First-principles data

[r2SCAN+rVV10] Pb9(ClO4)2F16 [R-3, #148]: bulk elastic modulus = 47 GPa
[r2SCAN+rVV10] Ca(H2PO4)2·H2O [P-1, #2]: B/G = 2.16, longitudinal speed of sound = 5.62 km s⁻¹, shear wave velocity = 3.01 km s⁻¹, v_m = 3.36 km s⁻¹, θ_D = 462 K, minimum lattice thermal conductivity κ_min = 1.4 W/(m K)
[r2SCAN] ordered PdSn0.25Si0.75 [Pm, #6]: imaginary part of the interband dielectric function at 3 eV = 14, imaginary part of the interband dielectric function at 5 eV = 8.3
[r2SCAN] Cs2Al2O(AsO4)2 [P-1, #2]: hole mass m_h at 21 degrees from [1−10] = 8.5 m_0, [110] hole mass = 13 m_0, hole effective mass m_h* normal to the (001) plane = 28 m_0
[r2SCAN] tau-Ti3Ni20B6: ΔE_f = -0.43 eV/atom
[r2SCAN] MgZn6Al2 [Immm, #71]: Bader partial charge averaged over Mg sites = 1.58 e, Bader partial charge averaged over Zn sites = -0.57 e, Bader partial charge averaged over Al sites = 0.93 e
[r2SCAN] NaAg4F5 [I4/m, #87]: ΔE_f = -1.51 eV/atom
[HSE06] NaCdInF6 [P42nm]: calculated energy band gap = 6.10 eV